formula  case  theory  remark  reaction energy of the ligand's uptake [eV]
bare (-111) surface of monoclinic HfO2  reaction Hf* + iPrOH(g) → Hf(OiPr)* + H* (on O) at a top Hf atom (originally bonded to 6 O), 1.31 nm² cell  r²SCAN+rVV10  not checked against measurements  -1.99
fluorinated α-Al2O3(0001), θ(F) = 10.2 nm⁻²  reaction Al(C2H5)2* + F* + C2H6(g) → Al(C2H5)3* + HF(g) at a top Al atom (originally bonded to 3 F and 3 O), in a rebuilt form of the surface, 1.37 nm² cell  r²SCAN+rVV10  not checked against measurements; a state may be metastable; the starting site has a lower form; the surface has many rebuilt forms, and lower ones may exist  2.50
fluorinated β-Ga2O3 (010) surface with an F coverage of 11.6 nm⁻²  reaction GaCl* + F* + HCl(g) → GaCl2* + HF(g) at a top Ga atom (originally bonded to 3 F and 2 O), 1.37 nm² cell  r²SCAN+rVV10  not checked against measurements; a state may be metastable; the surface is metastable, as it has a lower form  0.00
HfF4 (100) with one HfF4 unit added  reaction Hf(acac)3* + F* + Hacac(g) → Hf(acac)4* + HF(g) at the added Hf atom (originally bonded to 6 F), 1.52 nm² cell  rev-vdW-DF2//r²SCAN+rVV10  not checked against measurements; a state may be metastable; crowded by its periodic images  0.68
amorphous HfF4  reaction Hf(CH3)* + F* + CH4(g) → Hf(CH3)2* + HF(g) at a top Hf atom (originally bonded to 6 F), 1.39 nm² cell  ωB97M-V//r²SCAN+rVV10  not checked against measurements; one site of one small amorphous model  2.40
LaF3(0001)  reaction La(Me2amd)2* + F* + H(Me2amd)(g) → La(Me2amd)3* + HF(g) (Me2amd = N,N'-dimethylacetamidinate) at a top La atom (originally bonded to 9 F), 1.33 nm² cell  RPBE//r²SCAN+rVV10  not checked against measurements; a state may be metastable; crowded by its periodic images  3.23
amorphous form of GaF3  reaction GaCl* + F* + SiCl4(g) → GaCl2* + SiFCl3(g) at a top Ga atom (originally bonded to 5 F), 1.39 nm² cell  rev-vdW-DF2//r²SCAN+rVV10  not checked against measurements; a state may be metastable; one site of one small amorphous model  -0.60
amorphous form of AlF3  reaction Al(acac)2* + F* + Hacac(g) → Al(acac)3* + HF(g) at a top Al atom (originally bonded to 5 F), 1.39 nm² cell  rev-vdW-DF2//r²SCAN+rVV10  not checked against measurements; a state may be metastable; crowded by its periodic images; one site of one small amorphous model  0.84
adsorbate-free rutile-type SnO2(110)  reaction Sn(HCOO)3* + HCOOH(g) → Sn(HCOO)4* + H* (on O) at a top Sn atom (originally bonded to 5 O), 1.29 nm² cell  HSE06-D3(BJ)//r²SCAN+rVV10  not checked against measurements; a state may be metastable; sensitive to the slab's thickness; the last uptake includes an O atom's return to its site  0.03
β-ZrF4(100)  reaction Zr* + F* + Si(CH3)3(OCH3)(g) → Zr(OCH3)* + SiF(CH3)3(g) at a top Zr atom (originally bonded to 6 F), 1.54 nm² cell  HSE06-D3(BJ)//r²SCAN+rVV10  not checked against measurements  -0.61
(110) surface of MgF2  reaction MgH* + F* + H2(g) → MgH2* + HF(g) at a top Mg atom (originally bonded to 5 F), 1.58 nm² cell  HSE06-D3(BJ)//r²SCAN+rVV10  not checked against measurements; a state may be metastable  2.38
ScF3(100) at its fivefold site  reaction Sc(OCH3)* + F* + Si(CH3)3(OCH3)(g) → Sc(OCH3)2* + SiF(CH3)3(g) at a top Sc atom (originally bonded to 5 F), 1.62 nm² cell  HSE06-D3(BJ)//r²SCAN+rVV10  not checked against measurements  0.06